Crystal & Symmetry & System & Method & Result \\
\hline
YMoGe$_3$ & P6$_3$/mmc, hexagonal & - & DFT-r2SCAN & calculated bandgap 0.00 eV \\
PZT 50/50 & Pm, monoclinic & - & DFT-HSE06 & calculated E$_g$^dir 3.50 eV; calculated band gap including spin-orbit coupling 3.23 eV; calculated lowest direct bandgap including spin-orbit interaction 3.23 eV \\
TlPuSn2Cl8 & P-1 & - & r²SCAN+U & energy above hull (E$_{hull}$) 45 meV atom⁻¹; density 4.13 g cm⁻³ \\
Y2Cu2O2TeS & P4mm & - & DFT-r2SCAN & shear modulus μ 37.7 GPa; elastic modulus 99.2 GPa; Poisson's ratio 0.32; density 6.11 g cm⁻³; bulk modulus B 88.6 GPa; A^U 1.0 \\
BaLa$_5$S$_8$ & I$\bar{4}$, tetragonal & - & DFT-r2SCAN & Ba 5p electron count per atom (filled states) 5.9; DOS-weighted average of E − E$_F$ over occupied Ba 5p states -14.24 eV; La 5d electron count per atom (filled states) 1.8; La 4f electron count per atom (filled states) 0.2; DOS-weighted average of E − E$_F$ over occupied La 4f states -3.38 eV; S 3p electron count per atom (filled states) 4.7 \\
TlMnRuO$_6$ & P312, trigonal & Ru-99 Mossbauer data & DFT-r2SCAN & Ru Mössbauer shift δ (w.r.t. Ru metal) 0.08 mm/s; quadrupole coupling eQV_zz at the Ru site 0.15 mm/s; electric field gradient (EFG) V$_{zz}$ at ruthenium nuclei 1.90 ×10²¹ V/m²; quadrupole asymmetry parameter for ruthenium 0.90 \\
RbCrSe2 & R3m & - & r²SCAN shifted to the HSE06 gap & refractive index perpendicular to the c axis at 589 nm 3.45; index of refraction along c at a wavelength of 589 nm 2.82 \\
La$_2$CuAu$_3$Si$_4$ & P$\bar{4}$m2, tetragonal & - & DFT-r2SCAN & magnitude of C$_Q$(Cu) 13.2 MHz; position of the highest-frequency peak in the copper NQR spectrum 6.61 MHz \\